DFT results

At the hybrid DFT (HSE06) level, aluminum at the zinc position (site 1 of 3) in ordered Hg0.5Zn0.5Te [#1] (site fraction 1/6) shows a calculated widest gap near the Fermi level of 0.702 eV and a calculated gap between filled and empty levels of 0.000 eV. According to hybrid DFT (HSE06), the (10-11) facet of Al2Y4La [#166] (d_slab = 13.5 Å) has a work function of 3.05 eV. According to PET-OMAD-S (machine-learned potential), Sn2GeTe3Se [Cm] has a transverse speed of sound in a polycrystal of 1.676 km/s and an elastic Debye temperature of 181.4 K. At the r²SCAN+rVV10 level, Cu3NiSr2Si2 [#156] shows a volume of 19.0 Å³ per atom. According to BEEF-vdW, Ga4PSb3 [R3m] has a density of states within about 0.4 eV of the Fermi level of 0.056 states/eV per atom. At the TASK level, the (100) facet of Rh3Cr [#139] (d_slab = 7.5 Å) (remark: doubtful) shows a work function of 4.37 eV. At the PET-MAD-S 1.6 (machine-learned potential) level, Al3Ga2N3As2 [C2] shows an energy of formation of -0.66 eV per atom. According to vdW-DF3-opt1, a (11-20) surface slab of In4NP3 (thickness: approx. 10 Å) has an ionization potential of 5.32 eV. According to MS0, a neutral copper interstitial in Al3CuLa3Si2 [#157] (27-atom supercell, referenced to the pure elements) (remark: doubtful: it includes the strain energy of another functional's geometry) has a defect formation energy of 1.32 eV. According to hybrid DFT (HSE06), iridium at the strontium position (10-fold site) in palmierite-type strontium orthovanadate (site fraction 1/6) (remark: doubtful: differences from other cells or methods may come from unequal k-meshes, smearings or other settings) has a largest spin moment on one atom of 2.014 μB. According to TM, substitutional sodium in alpha-elemental tin (site fraction 1/32) has a density of states within about 0.4 eV of the Fermi level of 0.238 states/eV per atom. According to PBEsol+DMFT, V2CS [#194] has a largest lasting moment of a d shell in the paramagnet of 0.200 μB and a largest instantaneous moment of a d shell of 1.796 μB. According to optPBE-vdW, a neutral rhodium monovacancy in Cu5Rh3 [#166] (simulation box of 32 atoms) has a density of states within about 0.4 eV of the Fermi level of 0.867 states/eV per atom. At the r²SCAN-L level, a sheet of Hf2TaS3Se3 [R3] (1 layer) (remark: doubtful: it includes the strain energy of another functional's geometry) shows an energy of formation of -1.37 eV per atom. According to HSE12, La4Ru4SnGeSi2 [I4mm] has a volume of 22.5 Å³ per atom. At the DFT (PBEsol) level, the (11-20) facet of Ga2In2P3As [#156] (d_slab = 6.0 Å) shows a calculated band gap of 0.95 eV.